DFT results

Task: estimate the HSE06 hybrid DFT result for the In–F complex (In_Hf–F_i) in m-HfO2 (remark: In_Hf–F_i can rearrange into a lower defect).
Answer: net spin moment (charge -2) 0 μB